First-principles data

| Compound | Space group | System | Functional | Remark | Result |
|---|---|---|---|---|---|
| MgZn₅SSe₅ | Cm | neutral vacancy on the Zn sublattice (site 1 of 5), 36-atom simulation cell | r²SCAN0 | doubtful: the k-mesh, or the interpolation on it, may be too coarse | calculated gap between filled and empty levels 0.208 eV |
| Sr₂ScO₃F | P4/nmm | neutral vacancy on the Sr sublattice (22-fold site), 28-atom simulation cell | DD-RSH-CAM | - | calculated gap between filled and empty levels 3.629 eV; net spin moment of the cell 2 μB; largest spin moment on one atom 0.885 μB |
| CdHg₃STe₃ | Amm2 | - | HSE06 | - | calculated gap between filled and empty levels 0.136 eV |
| Al₄As₃Sb | I2₁2₁2₁ | neutral vacancy on the Sb sublattice, 32-atom simulation cell | HSE06 | - | calculated gap between filled and empty levels 0.000 eV |
| stannite Cu₂CdGeSe₄ | - | Sc at the Cd position, 1 of 5 replaced | PBEsol | doubtful: the moment doesn't fit the electron count, so bands are partly filled on this k-mesh | calculated gap between filled and empty levels 0.000 eV |
| ScAl3C3 | P63/mmc | Pb substituting for Sc, 1 in 6 | PBEsol | - | calculated gap between filled and empty levels 0.000 eV |
| magnesium titanium indium sulfide Mg₂TiIn₃S₈ | R-3m | neutral vacancy on the S sublattice (next to 3 In and 1 Mg), 28-atom simulation cell | HSEsol | - | calculated gap between filled and empty levels 1.453 eV; net spin moment of the cell 2 μB; largest spin moment on one atom 0.858 μB |
| indium gallium aluminum phosphide In₃Ga₂Al₃P₈ | Pm | neutral interstitial P, 32-atom simulation cell | HSE06 | - | calculated gap between filled and empty levels 0.000 eV |
| In₂Al₅P₃Sb₄ | Cm | - | PBEsol | - | calculated gap between filled and empty levels 0.000 eV |
| cadmium zinc sulfide Cd₂Zn₃S₅ | Cm | Sb at the S position (next to 4 Zn), 1 of 15 replaced | LDA | - | calculated gap between filled and empty levels 0.000 eV |
| KVS₂O₈ | R-3 | neutral interstitial O, 36-atom simulation cell | HSE06 | - | calculated gap between filled and empty levels 0.937 eV; net spin moment of the cell 4 μB; largest spin moment on one atom 1.839 μB |
| calcium antimonide CaSb | P-62m | neutral interstitial Ca, 36-atom simulation cell | TM | - | calculated gap between filled and empty levels 0.000 eV |
| In₂Ga₄PSb₅ | P3m1 | neutral vacancy on the Sb sublattice (site 5 of 5), 48-atom simulation cell | r2SCAN | doubtful: the moment doesn't fit the electron count, so bands are partly filled on this k-mesh | calculated gap between filled and empty levels 0.000 eV |
| CuPtF6 | P-1 | Cr substituting for Cu (site 1 of 2), 1 in 6 | HSE06 | doubtful: the k-mesh, or the interpolation on it, may be too coarse | calculated gap between filled and empty levels 0.131 eV |
| vanadium molybdenum oxide VMoO₅ | P4/n | Fe at the vanadium position, 1 of 4 replaced | HSE06 | - | calculated gap between filled and empty levels 1.645 eV; net spin moment of the cell 7 μB; largest spin moment on one atom 3.877 μB |
| cubic BAs | F-43m | Pt at the B position, 1 of 27 replaced | LDA | - | calculated gap between filled and empty levels 0.000 eV |
| orthorhombic CsPbCl3 | Pnma | Al substituting for Pb, 25% Al | DSH | - | calculated gap between filled and empty levels 0.000 eV |
| AgGaSeTe | I2₁2₁2₁ | Cu at the Ag position, 25% Cu-doped | PBEsol | - | calculated gap between filled and empty levels 0.180 eV |
| Ti₃Ni₄Ge₂Si₂ | C2/m | neutral vacancy on the Si sublattice, 33-atom simulation cell | TM | - | calculated gap between filled and empty levels 0.000 eV |
| WSeS | P-6m2 | neutral vacancy on the W sublattice (next to 6 Se), 24-atom simulation cell | HSE06 | doubtful: a hybrid seldom loses a moment, so this one has probably kept a false state from its start | calculated gap between filled and empty levels 0.041 eV; net spin moment of the cell 0.000 μB; largest spin moment on one atom 0.000 μB |
| delafossite AgAlO₂ | R-3m | Mo at the Al position, 1 of 7 replaced | TASK | - | calculated gap between filled and empty levels 0.834 eV |
| indium gallium phosphide InGa₃P₄ | Amm2 | N at the P position (next to 4 Ga), 1 of 16 replaced | LDA | - | calculated gap between filled and empty levels 0.127 eV |
| InGaSeTe | P63mc | Pb substituting for In, 1 in 8 | HSE06+D3(BJ) | - | calculated gap between filled and empty levels 0.000 eV |
| AgCuHgSnS₄ | I-4 | - | MS-B86bl | - | calculated gap between filled and empty levels 0.000 eV |
| stannite-type Cu₂HgSiTe₄ | - | Pt at the Cu position, 1 of 8 replaced | r²SCAN+D3(BJ) | - | calculated gap between filled and empty levels 0.000 eV |
| chalcopyrite ZnSnSb₂ | - | - | optB86b-vdW+U | - | calculated gap between filled and empty levels 0.000 eV |
| Sn₅S₈Se₂ | P-3m1 | Br at the S position (site 3 of 4), 1 of 24 replaced | HSE06+D3(BJ) | - | calculated gap between filled and empty levels 0.000 eV |
| tungsten tin sulfide WSnS₄ | P-3m1 | - | rev-vdW-DF2 | - | calculated gap between filled and empty levels 0.000 eV |
| potassium sodium copper arsenide K₃NaCu₂As₂ | Pm | Pb at the Na position, 1 of 4 replaced | LDA | - | calculated gap between filled and empty levels 0.000 eV |
| rock salt PbSe | Fm-3m | Ni at the Pb position, 1 of 16 replaced | LDA | - | calculated gap between filled and empty levels 0.000 eV |
| copper tantalum oxide CuTa₂O₆ | Immm | Al at the Cu position (site 2 of 2), 1 of 4 replaced | LC-ωPBE | - | calculated gap between filled and empty levels 4.917 eV; net spin moment of the cell 2 μB; largest spin moment on one atom 0.756 μB |
| In₂GaPAs₂ | P3m1 | Al at the In position (site 3 of 4), 1 of 12 replaced | r2SCAN | - | calculated gap between filled and empty levels 0.186 eV |